Calculated properties

Compound & Symmetry & Case & Theory & Closest C-V contact [angstrom] & Distance from C to the nearest ideal V lattice site [angstrom] & Jump length λ of the carbon atom [angstrom] \\
\hline
divanadium nitride & P-31m, trigonal & carbon interstitial migration, on the way C takes a site of N and pushes that atom out, at the highest saddle for diffusion in three dimensions, C next to 6 V & r2SCAN meta-GGA & 1.80 & 1.36 & 2.82 \\